Relaxed structures from a DFT study of S on Si's site at the 90° Shockley partial in Si (Fd-3m)

They can include metastable forms and reference structures, such as a clean host or a free molecule. Learned potentials proposed many of the starting structures, and made any amorphous part.

The defect in the dipole's cell (SSi575), relaxed in r2SCAN:
576
Lattice="18.8433 -18.9121 -0.0004 21.0148 18.9121 -0.0003 0 0 15.3992" pbc="T T T"
Si 16.458 -12.987 0.041
Si 23.084 -12.993 0.044
Si 18.673 -12.201 0.037
Si 25.256 -12.157 0.038
Si 11.94 -9.834 0.026
Si 7.474 -6.66 0.048
Si 9.704 -5.789 0.044
Si 30.8 3.436 0.039
Si 30.751 5.83 0.027
Si 32.973 6.687 0.038
Si 26.263 9.036 0
Si 28.496 9.852 0.028
Si 15.154 12.183 0.028
Si 21.751 12.206 0.033
Si 17.331 13.007 0.033
Si 23.967 12.991 0.044
Si 21.007 -16.154 0.096
Si 16.556 -15.348 0.079
Si 9.693 -3.372 0.066
Si 5.062 -2.752 0.104
Si 31.721 -2.754 0.062
Si 35.358 2.764 0.085
Si 8.648 2.896 0.127
Si 4.34 3.566 0.099
Si 17.23 15.36 0.08
Si 23.866 15.353 0.086
Si 19.409 16.162 0.088
Si 31.174 -0.434 0.175
Si 37.932 -0.392 0.172
Si 2.476 0.4 0.184
Si 35.671 0.405 0.215
Si 4.734 -0.395 0.255
Si 9.09 0.617 0.531
Si 11.361 0.628 1.423
Si 15.75 -0.395 1.691
Si 24.762 0.361 1.667
Si 26.36 -3.619 1.845
Si 13.148 -3.472 1.823
Si 19.904 -3.541 1.83
Si 15.45 -2.74 1.819
Si 22.143 -2.739 1.823
Si 22.463 -0.394 1.751
Si 18.016 0.394 1.754
Si 18.293 2.743 1.815
Si 25.005 2.712 1.82
Si 11.778 2.91 1.783
Si 27.315 3.42 1.811
Si 20.532 3.544 1.828
Si 13.992 3.599 1.802
Si 14.053 5.938 1.842
Si 21.94 -9.852 1.92
Si 15.295 -9.837 1.926
Si 28.516 -9.795 1.868
Si 17.526 -9.054 1.916
Si 24.135 -9.049 1.913
Si 30.719 -6.765 1.86
Si 17.559 -6.691 1.876
Si 24.144 -6.708 1.88
Si 26.348 -5.951 1.868
Si 13.084 -5.853 1.877
Si 19.792 -5.901 1.87
Si 32.885 -5.927 1.936
Si 28.554 -2.926 1.917
Si 27.363 5.819 1.874
Si 20.636 5.904 1.866
Si 29.608 6.623 1.947
Si 16.258 6.708 1.863
Si 22.871 6.689 1.875
Si 9.685 6.8 1.861
Si 16.276 9.054 1.9
Si 22.901 9.054 1.914
Si 11.895 9.826 1.863
Si 25.134 9.835 1.925
Si 18.474 9.855 1.912
Si 17.692 -16.144 2.011
Si 19.89 -15.354 2.012
Si 13.094 -13.013 1.971
Si 19.784 -12.998 1.967
Si 15.32 -12.208 1.961
Si 21.981 -12.205 1.963
Si 10.816 -9.025 1.953
Si 10.826 -6.621 1.957
Si 6.316 -5.891 1.977
Si 32.806 -3.58 1.973
Si 6.242 -3.518 2.015
Si 8.463 -2.651 2.026
Si 34.957 -2.744 2.002
S 28.714 -0.715 2
Si 31.961 2.677 2.001
Si 5.439 2.766 2.034
Si 34.184 3.528 2.003
Si 7.568 3.659 2.04
Si 7.508 5.991 1.968
Si 29.612 9.029 1.953
Si 18.433 12.21 1.951
Si 25.106 12.208 1.962
Si 20.633 13 1.962
Si 20.526 15.357 2.004
Si 22.725 16.147 2.016
Si 1.402 -0.404 2.1
Si 34.5 -0.408 2.11
Si 39.006 0.407 2.088
Si 32.156 0.308 2.195
Si 5.803 0.418 2.204
Si 8.085 -0.313 2.39
Si 12.378 -0.304 3.417
Si 14.673 0.407 3.59
Si 12.024 -2.646 3.739
Si 19.096 -0.401 3.683
Si 25.562 -0.429 3.703
Si 27.787 0.258 3.744
Si 21.36 0.4 3.682
Si 15.001 2.751 3.718
Si 21.621 2.752 3.748
Si 17.225 3.54 3.742
Si 23.888 3.529 3.745
Si 10.776 3.759 3.734
Si 18.632 -9.849 3.847
Si 25.22 -9.833 3.842
Si 14.166 -9.051 3.846
Si 20.845 -9.059 3.841
Si 27.417 -9.061 3.8
Si 14.195 -6.669 3.807
Si 20.867 -6.703 3.804
Si 27.413 -6.743 3.792
Si 29.631 -6.068 3.79
Si 16.45 -5.903 3.796
Si 23.077 -5.906 3.802
Si 29.645 -3.764 3.805
Si 23.157 -3.554 3.772
Si 16.551 -3.539 3.751
Si 18.814 -2.752 3.751
Si 25.367 -2.778 3.774
Si 28.377 2.602 3.76
Si 17.326 5.897 3.781
Si 23.98 5.894 3.792
Si 10.781 6.064 3.773
Si 12.998 6.747 3.77
Si 19.542 6.697 3.793
Si 26.238 6.651 3.799
Si 26.26 9.039 3.843
Si 12.996 9.07 3.788
Si 19.57 9.056 3.83
Si 21.786 9.845 3.842
Si 15.188 9.857 3.821
Si 21.006 -16.157 3.944
Si 16.551 -15.354 3.929
Si 16.453 -12.994 3.891
Si 23.081 -12.998 3.894
Si 18.668 -12.208 3.886
Si 25.254 -12.165 3.888
Si 11.926 -9.855 3.877
Si 7.473 -6.659 3.897
Si 9.704 -5.789 3.893
Si 9.694 -3.372 3.915
Si 31.757 -2.853 3.944
Si 35.352 2.757 3.935
Si 30.72 3.357 3.901
Si 4.339 3.563 3.948
Si 30.709 5.781 3.887
Si 32.944 6.655 3.891
Si 28.495 9.853 3.876
Si 15.147 12.198 3.854
Si 21.751 12.206 3.88
Si 17.328 13.01 3.876
Si 23.967 12.991 3.891
Si 17.221 15.363 3.919
Si 23.867 15.352 3.932
Si 19.402 16.161 3.93
Si 5.063 -2.752 3.952
Si 37.894 -0.397 3.994
Si 2.476 0.398 4.03
Si 35.611 0.391 4.022
Si 8.65 2.896 3.977
Si 4.735 -0.396 4.104
Si 31.259 -0.576 4.281
Si 9.094 0.617 4.381
Si 11.365 0.629 5.273
Si 29.06 -0.646 5.397
Si 15.749 -0.393 5.54
Si 18.015 0.395 5.604
Si 24.574 0.412 5.636
Si 11.78 2.911 5.633
Si 28.519 -9.805 5.721
Si 30.734 -6.793 5.722
Si 17.55 -6.696 5.728
Si 24.152 -6.706 5.728
Si 13.083 -5.854 5.727
Si 19.78 -5.907 5.725
Si 26.358 -5.942 5.713
Si 26.413 -3.607 5.689
Si 13.148 -3.473 5.672
Si 19.88 -3.548 5.691
Si 28.628 -2.925 5.699
Si 15.449 -2.739 5.67
Si 22.108 -2.745 5.693
Si 22.346 -0.392 5.651
Si 18.291 2.745 5.665
Si 24.954 2.748 5.69
Si 20.53 3.545 5.677
Si 27.262 3.464 5.688
Si 13.995 3.599 5.652
Si 27.337 5.849 5.73
Si 14.054 5.938 5.69
Si 20.634 5.905 5.714
Si 16.26 6.71 5.708
Si 22.87 6.69 5.722
Si 9.687 6.793 5.712
Si 16.276 9.057 5.741
Si 11.902 9.804 5.719
Si 13.09 -13.018 5.821
Si 19.784 -12.999 5.817
Si 15.317 -12.212 5.81
Si 21.981 -12.206 5.812
Si 21.941 -9.852 5.77
Si 15.29 -9.841 5.776
Si 17.521 -9.059 5.767
Si 10.812 -9.027 5.803
Si 24.137 -9.048 5.763
Si 10.825 -6.622 5.806
Si 32.907 -5.97 5.798
Si 6.315 -5.89 5.826
Si 34.178 3.523 5.849
Si 7.508 5.987 5.819
Si 29.594 6.623 5.801
Si 29.608 9.029 5.802
Si 22.899 9.055 5.762
Si 25.132 9.836 5.772
Si 18.475 9.854 5.759
Si 18.433 12.209 5.795
Si 25.105 12.209 5.81
Si 20.633 12.999 5.808
Si 20.525 15.356 5.847
Si 17.691 -16.147 5.858
Si 19.889 -15.355 5.86
Si 32.843 -3.636 5.854
Si 6.242 -3.518 5.864
Si 34.978 -2.757 5.862
Si 8.463 -2.651 5.876
Si 1.391 -0.407 5.937
Si 38.987 0.401 5.916
Si 31.957 2.657 5.856
Si 5.439 2.764 5.883
Si 7.568 3.656 5.889
Si 22.724 16.145 5.862
Si 34.597 -0.412 6.002
Si 32.31 0.312 6.149
Si 5.806 0.417 6.052
Si 8.086 -0.313 6.238
Si 12.382 -0.303 7.27
Si 28.023 0.314 7.327
Si 14.679 0.409 7.446
Si 25.731 -0.403 7.48
Si 27.419 -9.061 7.649
Si 27.42 -6.743 7.637
Si 29.64 -6.072 7.641
Si 16.446 -5.903 7.648
Si 23.091 -5.894 7.647
Si 29.65 -3.772 7.626
Si 16.542 -3.54 7.606
Si 23.19 -3.538 7.613
Si 18.8 -2.752 7.611
Si 25.41 -2.747 7.598
Si 12.025 -2.645 7.59
Si 19.059 -0.399 7.555
Si 21.3 0.412 7.576
Si 28.399 2.654 7.604
Si 15.002 2.755 7.571
Si 21.602 2.761 7.61
Si 17.227 3.542 7.596
Si 23.864 3.551 7.62
Si 10.776 3.755 7.585
Si 17.325 5.901 7.633
Si 10.781 6.06 7.625
Si 13 6.739 7.623
Si 19.544 6.695 7.646
Si 13.002 9.058 7.645
Si 16.456 -12.99 7.739
Si 23.082 -12.998 7.743
Si 18.671 -12.204 7.735
Si 25.255 -12.166 7.737
Si 11.928 -9.849 7.727
Si 18.636 -9.845 7.696
Si 25.222 -9.833 7.691
Si 20.85 -9.053 7.69
Si 14.167 -9.049 7.696
Si 7.472 -6.657 7.746
Si 14.193 -6.668 7.658
Si 20.877 -6.695 7.652
Si 9.704 -5.788 7.743
Si 30.731 3.381 7.748
Si 30.719 5.796 7.735
Si 23.969 5.911 7.653
Si 26.225 6.671 7.66
Si 32.95 6.665 7.74
Si 19.569 9.054 7.681
Si 26.255 9.051 7.697
Si 15.198 9.836 7.675
Si 21.787 9.842 7.694
Si 28.493 9.856 7.726
Si 15.166 12.169 7.714
Si 21.749 12.203 7.73
Si 17.339 13 7.729
Si 23.967 12.986 7.742
Si 21.007 -16.157 7.792
Si 16.557 -15.35 7.776
Si 9.694 -3.371 7.765
Si 31.773 -2.891 7.801
Si 5.061 -2.754 7.801
Si 35.36 2.758 7.783
Si 8.649 2.894 7.827
Si 4.34 3.562 7.797
Si 23.866 15.349 7.782
Si 17.241 15.352 7.774
Si 19.417 16.158 7.782
Si 4.732 -0.397 7.947
Si 37.94 -0.396 7.858
Si 2.474 0.396 7.869
Si 35.683 0.401 7.9
Si 31.323 -0.609 8.158
Si 9.091 0.616 8.231
Si 29.077 -0.625 9.138
Si 11.362 0.628 9.124
Si 15.747 -0.393 9.404
Si 24.674 0.403 9.429
Si 26.435 -3.591 9.521
Si 13.146 -3.471 9.525
Si 19.895 -3.542 9.536
Si 28.65 -2.902 9.514
Si 15.447 -2.739 9.525
Si 22.129 -2.737 9.532
Si 22.413 -0.388 9.475
Si 18.011 0.397 9.481
Si 18.29 2.747 9.524
Si 24.979 2.748 9.531
Si 11.779 2.91 9.485
Si 20.529 3.547 9.545
Si 27.277 3.489 9.531
Si 13.992 3.602 9.506
Si 14.052 5.943 9.549
Si 15.295 -9.836 9.625
Si 21.946 -9.847 9.619
Si 28.52 -9.804 9.57
Si 17.526 -9.054 9.616
Si 24.142 -9.042 9.611
Si 30.739 -6.796 9.573
Si 17.556 -6.691 9.577
Si 24.162 -6.698 9.574
Si 32.919 -5.99 9.647
Si 13.083 -5.852 9.578
Si 19.788 -5.901 9.572
Si 26.367 -5.929 9.554
Si 20.634 5.906 9.573
Si 27.342 5.864 9.58
Si 29.599 6.634 9.648
Si 16.259 6.708 9.565
Si 22.87 6.692 9.589
Si 9.686 6.793 9.562
Si 16.277 9.053 9.603
Si 22.898 9.056 9.62
Si 11.904 9.803 9.571
Si 25.133 9.831 9.634
Si 18.476 9.851 9.612
Si 17.701 -16.143 9.706
Si 19.896 -15.351 9.709
Si 13.097 -13.012 9.668
Si 19.789 -12.995 9.665
Si 15.323 -12.207 9.658
Si 21.985 -12.201 9.661
Si 10.814 -9.022 9.652
Si 10.825 -6.618 9.656
Si 6.314 -5.89 9.677
Si 32.87 -3.662 9.701
Si 6.24 -3.517 9.714
Si 34.994 -2.761 9.709
Si 8.462 -2.651 9.726
Si 31.97 2.663 9.698
Si 5.437 2.764 9.733
Si 34.189 3.529 9.696
Si 7.566 3.656 9.739
Si 7.508 5.987 9.669
Si 29.61 9.036 9.651
Si 18.436 12.205 9.651
Si 25.105 12.206 9.665
Si 20.636 12.996 9.662
Si 20.53 15.352 9.703
Si 22.728 16.144 9.714
Si 1.416 -0.405 9.79
Si 34.635 -0.411 9.85
Si 39.028 0.409 9.771
Si 5.798 0.416 9.9
Si 32.359 0.321 9.996
Si 8.081 -0.313 10.088
Si 12.373 -0.304 11.121
Si 28.057 0.332 11.093
Si 25.776 -0.397 11.316
Si 14.666 0.408 11.298
Si 25.426 -2.739 11.432
Si 12.021 -2.645 11.441
Si 19.114 -0.399 11.407
Si 21.388 0.399 11.432
Si 28.417 2.659 11.435
Si 14.999 2.752 11.422
Si 17.222 3.543 11.45
Si 10.774 3.758 11.435
Si 18.641 -9.839 11.545
Si 25.225 -9.828 11.54
Si 27.421 -9.052 11.495
Si 14.172 -9.043 11.545
Si 20.855 -9.048 11.538
Si 14.199 -6.663 11.507
Si 20.885 -6.689 11.5
Si 27.425 -6.733 11.48
Si 29.642 -6.05 11.482
Si 16.454 -5.898 11.497
Si 23.098 -5.886 11.492
Si 29.666 -3.748 11.456
Si 16.555 -3.535 11.455
Si 23.204 -3.53 11.455
Si 18.819 -2.748 11.459
Si 21.63 2.752 11.464
Si 23.898 3.527 11.479
Si 17.324 5.9 11.487
Si 23.984 5.893 11.508
Si 10.78 6.064 11.477
Si 26.243 6.646 11.529
Si 19.541 6.698 11.5
Si 12.995 6.753 11.481
Si 12.993 9.078 11.51
Si 19.569 9.057 11.535
Si 15.193 9.843 11.535
Si 21.786 9.846 11.548
Si 21.006 -16.155 11.644
Si 16.568 -15.343 11.624
Si 16.464 -12.984 11.588
Si 23.083 -12.995 11.593
Si 18.678 -12.199 11.584
Si 25.255 -12.162 11.587
Si 11.933 -9.843 11.575
Si 7.472 -6.657 11.597
Si 9.702 -5.788 11.593
Si 9.691 -3.371 11.615
Si 31.803 -2.901 11.632
Si 35.376 2.766 11.628
Si 30.745 3.395 11.587
Si 4.34 3.564 11.648
Si 30.727 5.806 11.579
Si 32.957 6.672 11.588
Si 26.262 9.035 11.558
Si 28.494 9.856 11.577
Si 15.158 12.178 11.581
Si 21.75 12.206 11.584
Si 17.337 12.999 11.583
Si 23.967 12.99 11.595
Si 17.238 15.349 11.631
Si 23.867 15.352 11.635
Si 19.416 16.157 11.635
Si 5.062 -2.752 11.653
Si 37.97 -0.393 11.7
Si 2.475 0.398 11.73
Si 35.73 0.412 11.734
Si 8.648 2.896 11.677
Si 4.734 -0.396 11.804
Si 31.384 -0.616 11.963
Si 9.086 0.617 12.081
Si 29.148 -0.607 12.874
Si 11.357 0.628 12.974
Si 15.751 -0.394 13.243
Si 28.64 -2.86 13.329
Si 22.506 -0.395 13.349
Si 18.017 0.395 13.312
Si 24.821 0.361 13.34
Si 11.776 2.91 13.334
Si 28.517 -9.793 13.421
Si 17.564 -6.686 13.426
Si 24.164 -6.694 13.42
Si 30.712 -6.739 13.446
Si 13.084 -5.852 13.427
Si 19.798 -5.896 13.421
Si 26.369 -5.922 13.396
Si 26.436 -3.585 13.36
Si 13.148 -3.471 13.373
Si 19.912 -3.537 13.386
Si 15.449 -2.739 13.371
Si 22.153 -2.735 13.384
Si 18.294 2.745 13.369
Si 25.019 2.715 13.395
Si 27.33 3.408 13.416
Si 20.533 3.545 13.385
Si 13.99 3.599 13.354
Si 14.052 5.938 13.396
Si 20.636 5.904 13.419
Si 16.257 6.709 13.416
Si 22.873 6.688 13.432
Si 9.686 6.802 13.413
Si 11.89 9.845 13.435
Si 13.109 -12.997 13.515
Si 19.787 -12.995 13.517
Si 15.332 -12.197 13.507
Si 21.985 -12.2 13.512
Si 15.302 -9.828 13.474
Si 21.947 -9.845 13.468
Si 10.817 -9.022 13.502
Si 17.532 -9.048 13.465
Si 24.143 -9.038 13.459
Si 10.826 -6.618 13.506
Si 32.903 -5.961 13.512
Si 6.316 -5.89 13.528
Si 31.998 2.69 13.524
Si 34.207 3.547 13.539
Si 27.368 5.812 13.45
Si 7.508 5.992 13.519
Si 29.608 6.632 13.498
Si 29.612 9.035 13.5
Si 16.276 9.054 13.455
Si 22.901 9.053 13.467
Si 25.134 9.834 13.481
Si 18.475 9.854 13.464
Si 18.435 12.209 13.505
Si 25.106 12.208 13.515
Si 20.634 13.001 13.514
Si 17.696 -16.143 13.561
Si 19.893 -15.351 13.561
Si 32.835 -3.629 13.578
Si 6.241 -3.518 13.566
Si 34.978 -2.76 13.56
Si 8.462 -2.651 13.577
Si 39.01 0.407 13.639
Si 5.438 2.766 13.584
Si 7.567 3.66 13.589
Si 20.528 15.357 13.557
Si 22.727 16.148 13.567
Si 1.405 -0.403 13.651
Si 34.687 -0.403 13.669
Si 5.801 0.419 13.754
Si 32.452 0.361 13.77
Si 8.082 -0.313 13.94
Si 12.376 -0.304 14.968
Si 28.716 0.209 15.068
Si 14.672 0.407 15.142
Si 19.101 -0.4 15.239
Si 26.069 -0.43 15.2
Si 21.367 0.398 15.245
Si 27.42 -9.039 15.347
Si 20.889 -6.688 15.35
Si 27.412 -6.716 15.334
Si 16.455 -5.897 15.345
Si 23.105 -5.885 15.343
Si 29.598 -3.623 15.336
Si 16.555 -3.535 15.301
Si 23.226 -3.528 15.307
Si 18.817 -2.749 15.302
Si 25.455 -2.724 15.287
Si 12.024 -2.646 15.289
Si 28.547 2.595 15.321
Si 15.001 2.751 15.269
Si 21.627 2.75 15.303
Si 17.224 3.541 15.295
Si 23.896 3.526 15.309
Si 10.773 3.759 15.284
Si 17.325 5.898 15.334
Si 23.984 5.892 15.35
Si 10.779 6.064 15.324
Si 12.996 6.747 15.323
Si 19.542 6.697 15.346
Si 12.995 9.069 15.345
Si 18.64 -9.84 15.396
Si 25.225 -9.822 15.39
Si 14.177 -9.038 15.395
Si 20.855 -9.048 15.388
Si 14.201 -6.66 15.356
Si 29.605 -5.962 15.361
Si 26.242 6.648 15.363
Si 19.57 9.056 15.383
Si 15.191 9.847 15.383
Si 21.786 9.845 15.395
